Calculated properties

When the bound B–vacancy pair, with the vacancy on the Hf site, in hafnium monocarbide (space group Fm-3m, no. 225) (B in a 4C shell, host C pushed off the lattice, vacancy formation included, α-rhombohedral B and pure Hf as reservoirs) is calculated with RPBE on rescaled r2SCAN geometries (remark: not checked against measurements), the energy of solution ΔE_sol (ZPE not included) is 6.42 eV.
We ran scalar-relativistic CCSD(T) on an isolated neutral Fe–W atom pair (head-on approach along the lowest potential curve found, at the stated c.m. energy) (remark: not checked against measurements; lacks spin-orbit coupling, which matters here; less sure, as one determinant describes the pair poorly) and found that its minimum approach distance at an energy of 10 eV is 1.416 Å and its minimum approach distance at an energy of 100 eV is 1.039 Å.
When the vacancy–Al complex (Vac_Mg–Al_Mg) in B1 magnesia (charge 0, spin 1/2, about Cs symmetry, nucleus: Mg with 6 O at 2.03 to 2.15 Å, 2.15 Å from the atom with the most spin, mean of 2 alike) is calculated with r2SCAN on HSE06 geometries (remark: HSE06, which gave the structure, may spread the hole too far; its structure isn't quite that of the measured centre), the C_Q(²⁵Mg) is 2.60 MHz and the N↑ − N↓ in the atom's Voronoi cell is -0.005 electrons.
We ran r2SCAN+rVV10 on the etch step (*NH)(*O)SiF2 + HF(g) → (*O)SiF3···*NH2 (HF adding across the Si-N back bond, with a neighbouring group of the surface as the proton's relay; once the site has reacted with 1 HF) on Si2N2O (amorphous, surface groups per nm²: 1.7 NH2, 3.4 OH, 3.4 NH) (at the Si initially coordinated to two F (1.58, 1.60 Å), one O (1.62 Å) and one N (1.68 Å), 1.18 nm² surface cell) (remark: its edge-sharing tetrahedra may be unusually reactive; one patch of a glass that a learned potential made; one site of one small amorphous model; the product has a lower form; the surface is metastable, as it has a lower form) and found that its r(Si–F) (newly formed bond, product) is 1.60 Å, its d(N–H), shorter of the two new bonds, product is 1.01 Å and its d_FS(N-H), longer of two new bonds is 1.11 Å.
We ran r2SCAN+rVV10 with PBEsol's Born charges and ε∞ on a rutile TiO2 supercell (16 formula units) with 1 Dy and 1 Ta substituting for Ti atoms (energetically preferred among the configurations studied, no residual stress, space group No. 8 (Cm), a ≤ b (ideal rutile host axes), monodomain at 0 K with strain held fixed) (remark: this method missed its lab check; the rutile cell can't hold a distortion that may lower it; a very soft mode makes the permittivity uncertain along one axis; functionals disagree on how polar it is; the cell is polar, so this may be a frozen ferroelectric's response; undoped rutile TiO2 comes out much too soft) and found that its lowest principal static dielectric constant is 220, its intermediate principal static dielectric constant is 322 and its largest principal zero-frequency dielectric constant is 580.
When Sr-Ge codoped zincblende AlN with 4.17% and 4.17% of the cations replaced, respectively (σ = 0, single SQS configuration, Al44Sr2Ge2N48) is calculated with r2SCAN meta-GGA (remark: not checked against measurements), the a lattice parameter is 4.420 Å.
We ran r2SCAN+rVV10 on the etch step (*Ge)GeF3 + H2O(g) → *GeH + GeF3(OH)(g) (H2O breaking the last Ge-Ge back bond; once the site has reacted with 2 F2) on (111)-oriented germanium in which every top surface atom carries one F atom (in-plane cell area of 1.25 nm²) (remark: an adsorbed atom starts beneath the surface) and found that its ΔZPE_ads (before reaction) is 0.13 eV.
When the reaction Al(CH3)2Cl* → Al(CH3)Cl* + CH3* on Al-terminated RuAl(100) precovered with 1.9 dmbd per nm² (1.61 nm² cell, dmbd: 2,3-dimethylbutadiene) is calculated with harmonic transition-state theory on r2SCAN+rVV10//rev-vdW-DF2 (remark: the same calculation in rev-vdW-DF2 missed its lab check on clean surfaces' barriers; may be too fast, as any rise to the separated fragments isn't counted), the log10 of the rate constant of the forward reaction in s⁻¹ at 200 °C is 4.2, the log10 of the rate constant of the forward reaction in s⁻¹ at 300 °C is 5.8, the log10 of the rate constant of the forward reaction in s⁻¹ at 400 °C is 6.9 and the base-10 logarithm of the reaction probability per incident gas molecule at 300 °C, if not blocked by the layer is 0.0.